DFT results

Within DFT (r2SCAN), an O atom (bonded to 3 In at 2.05 to 2.12 Å) in low-density a-InGaZnO$_{4}$ (ρ = 4.75 g/cm³) (defect-free quenched configuration #8) (remark: such values missed their lab check; a learned potential made the glass) is found to have a ¹⁷O quadrupolar coupling constant C_Q of 4.48 MHz and a quadrupolar asymmetry of 0.62. Within DFT (r2SCAN), an O atom (bonded to 1 In, 2 Ga and 1 Zn at 1.88 to 2.26 Å) in amorphous mixed oxide of indium, gallium and zinc in the atomic proportions 2:2:1 (defect-free quenched configuration #6) (remark: such values missed their lab check; a learned potential made the glass; the sign means little, as η is near 1) is found to have a ¹⁷O quadrupolar coupling constant C_Q of 3.08 MHz and a quadrupolar asymmetry of 0.95. An O atom (bonded to 2 In and 1 Ga; 3.19 Å from the defect) at an O vacancy holding one H (charge +1; as H on metal; the missing O was bonded to 3 In and 1 Ga; nearest metals In at 2.1 Å, In at 2.4 Å, In at 2.5 Å, Ga at 3.2 Å and Ga at 3.4 Å) in a-InGaO (In:Ga = 3:1) was studied in DFT (r2SCAN) (remark: such values missed their lab check; a learned potential made the glass; includes a lasting rearrangement of the glass), where its ¹⁷O quadrupolar coupling constant C_Q equals 5.08 MHz and its quadrupolar asymmetry equals 0.83. An O atom (bonded to 3 In and 1 Zn at 2.06 to 2.48 Å) in amorphous In-Ga-Zn oxide (In:Ga:Zn = 4:1:1) (defect-free, quenched sample 4) was studied in r²SCAN with semicore states (remark: such values missed their lab check; a learned potential made the glass), where its ¹⁷O quadrupolar coupling constant C_Q equals 4.10 MHz.